compound, system, theory, remark, relative energy (polar Pca2_1 film = 0) [meV per formula unit]
antipolar orthorhombic (Pbca) HfO2 with Y on 6.25% of the cation sites and Ta on 6.25% of the cation sites, "clamped to the polar phase's (001) plane at 0% biaxial strain, in its own lowest orientation, one quasi-random Hf28Y2Ta2O64 cell", PBEsol, not checked against measurements, -14.9
tetragonal (P42/nmc) Hf0.5Zr0.5O2 with N on 3.12% of the anion sites and compensating vacancies on 1.56% of the O sites, "clamped to the polar phase's (001) plane at 0% biaxial strain, in its own lowest orientation, one quasi-random Hf16Zr16O61N2 cell", PBEsol, the same calculation in r2SCAN+rVV10 missed its lab check, 35.5
Be-doped tetragonal (P42/nmc) HfO2 with Be on 3.12% of cation sites and compensating vacancies on 1.56% of O sites, "clamped to the polar phase's (111) plane at 0% biaxial strain, in its own lowest orientation, one quasi-random Hf31BeO63 cell", r²SCAN+rVV10, "this method missed its lab check; the tetragonal cell is distorted, and is tetragonal only on average", 32.7
"barium-doped Hf0.5Zr0.5O2, monoclinic P21/c polymorph, 3.12% cation-site substitution, 1.56% of O sites vacant as compensation", "clamped to the polar phase's (111) plane at +1% biaxial strain, in its own lowest orientation, one quasi-random Zr16Hf15BaO63 cell", HSE06 on r²SCAN+rVV10 geometries, not checked against measurements, 32.9
Sn-doped polar orthorhombic ZrO2 (Pca2₁) with Sn on 6.25% of cation sites, "clamped to the polar phase's (001) plane at -2% biaxial strain, in its own lowest orientation, one quasi-random Zr30Sn2O64 cell", HSE06 on r²SCAN+rVV10 geometries, not checked against measurements, -19.6
polar orthorhombic (Pca21) Hf0.5Zr0.5O2 with Ca on 6.25% of the cation sites and compensating vacancies on 3.12% of the O sites, "clamped to the polar phase's (001) plane at 0% biaxial strain, in its own lowest orientation, one quasi-random Hf15Zr15Ca2O62 cell", r²SCAN+rVV10, not checked against measurements, 0.0
antipolar orthorhombic (Pbca) Hf0.5Zr0.5O2 with Al on 6.25% of the cation sites and Ta on 6.25% of the cation sites, "clamped to the polar phase's (001) plane at 0% biaxial strain, in its own lowest orientation, one quasi-random Hf14Zr14Al2Ta2O64 cell", r2SCAN, not checked against measurements, 19.2
antipolar orthorhombic (Pbca) Hf0.5Zr0.5O2 with Sc on 12.5% of the cation sites and compensating vacancies on 3.12% of the O sites, "clamped to the polar phase's (111) plane at 0% biaxial strain, in its own lowest orientation, one quasi-random Hf14Zr14Sc4O62 cell", r²SCAN+rVV10, not checked against measurements, -8.5
Gd-doped tetragonal (P42/nmc) HfO2 with Gd on 6.25% of cation sites and compensating vacancies on 1.56% of O sites, "clamped to the polar phase's (001) plane at 0% biaxial strain, in its own lowest orientation, one quasi-random Hf30Gd2O63 cell", PBEsol, "the same calculation in r2SCAN+rVV10 missed its lab check; the tetragonal cell is distorted, and is tetragonal only on average", 36.1
"yttrium-doped HfO2, monoclinic P21/c polymorph, 6.25% cation-site substitution, 1.56% of O sites vacant as compensation", "clamped to the polar phase's (001) plane at +2% biaxial strain, in its own lowest orientation, one quasi-random Hf30Y2O63 cell", r²SCAN+rVV10, not checked against measurements, -64.5
"strontium-doped Hf0.5Zr0.5O2, monoclinic P21/c polymorph, 3.12% cation-site substitution, 1.56% of O sites vacant as compensation", "clamped to the polar phase's (001) plane at +2% biaxial strain, in its own lowest orientation, one quasi-random Zr16Hf15SrO63 cell", r2SCAN, not checked against measurements, -71.2
"tetragonal ZrO2:Ti (P42/nmc, Ti at 12.5% of cations)", "clamped to the polar phase's (111) plane at -2% biaxial strain, in its own lowest orientation, one quasi-random Zr28Ti4O64 cell", r2SCAN, "the same calculation in r2SCAN+rVV10 missed its lab check; the tetragonal cell is distorted, and is tetragonal only on average", -15.9
monoclinic (P21/c) ZrO2 with Gd on 12.5% of the cation sites and compensating vacancies on 3.12% of the O sites, "clamped to the polar phase's (001) plane at +2% biaxial strain, in its own lowest orientation, one quasi-random Zr28Gd4O62 cell", HSE06 on r²SCAN+rVV10 geometries, not checked against measurements; a more distorted form of the stress-free polar phase is lower, -80.1
Ti-doped Pbcn HfO2 (12.5 cat.% Ti), "clamped to the polar phase's (001) plane at -2% biaxial strain, in its own lowest orientation, one quasi-random Hf28Ti4O64 cell", LDA, not checked against measurements, 45.5
"antipolar orthorhombic (Pbca) ZrO2 doped with 6.25 cat.% La, charge-compensated by oxygen vacancies on 1.56% of the O sites", "clamped to the polar phase's (111) plane at +1% biaxial strain, in its own lowest orientation, one quasi-random Zr30La2O63 cell", HSE06 on r²SCAN+rVV10 geometries, not checked against measurements, 0.2
"defective monoclinic HfO2 (P21/c) containing non-charge-compensated O vacancies, 3.12% of O sites", "clamped to the polar phase's (001) plane at +2% biaxial strain, in its own lowest orientation, Hf32O62 cell", r²SCAN+rVV10, not checked against measurements, -66.5
"lutetium-doped Hf0.5Zr0.5O2, monoclinic P21/c polymorph, 6.25% cation-site substitution, 1.56% of O sites vacant as compensation", "clamped to the polar phase's (001) plane at -2% biaxial strain, in its own lowest orientation, one quasi-random Hf15Zr15Lu2O63 cell", PBEsol, not checked against measurements, -37.3
"antipolar orthorhombic (Pbca) Hf0.5Zr0.5O2 doped with 12.5 cat.% Y, charge-compensated by oxygen vacancies on 3.12% of the O sites", "clamped to the polar phase's (001) plane at -2% biaxial strain, in its own lowest orientation, one quasi-random Hf14Zr14Y4O62 cell", PBEsol, not checked against measurements, -30.2
antipolar orthorhombic (Pbca) ZrO2, "clamped to the polar phase's (101) plane at +2% biaxial strain, in its own lowest orientation", r²SCAN+rVV10, not checked against measurements, -4.9